Simulation summary

## Sr2MnFeO6 (Fm-3m)
HSE06 results
computed VBM–CBM gap: 0.00 eV

## tetragonal ZnGa3Al12 (P4/mmm)
r2SCAN results
computed VBM–CBM gap: 0.00 eV

## hexagonal Lu2Ni12As7 (P-6)
r2SCAN results
computed VBM–CBM gap: 0.00 eV

## monoclinic C12H23NO4 (Cc)
HSE06 results
computed VBM–CBM gap: 6.72 eV

## monoclinic CsTlNpTe3 (P2_1/m)
HSE06 results
computed VBM–CBM gap: 0.00 eV

## monoclinic K2ZnPH (P2_1/m)
r2SCAN results
computed VBM–CBM gap: 2.28 eV

## monoclinic Ba2SnTe2Se2 (P2_1/m)
HSE06 results
computed VBM–CBM gap: 1.43 eV

## orthorhombic BaCu(CO3)F2 (Pbcm)
HSE06 results
computed VBM–CBM gap: 3.99 eV

## monoclinic RbAuZrS3 (P2_1/m)
HSE06 results
computed VBM–CBM gap: 0.54 eV

## tetragonal K2SrFeO4 (I-4)
HSE06 results
computed VBM–CBM gap: 3.11 eV

## PbIn2I2Cl2 (C2/m)
r2SCAN+rVV10 results
computed VBM–CBM gap: 1.56 eV

## monoclinic AgBi2F8 (C2/m)
HSE06 results
computed VBM–CBM gap: 1.76 eV

## trigonal AcMgAgP2 (P3m1)
HSE06 results
computed VBM–CBM gap: 1.37 eV

## hexagonal Ti2PtAgAl2 (P-6m2)
r2SCAN results
computed VBM–CBM gap: 0.00 eV

## orthorhombic RbAgMnSe2 (Cmme)
r2SCAN+rVV10 results
computed VBM–CBM gap: 2.12 eV

## orthorhombic Sr2VN3 (Cmce)
HSE06 results
computed VBM–CBM gap: 2.48 eV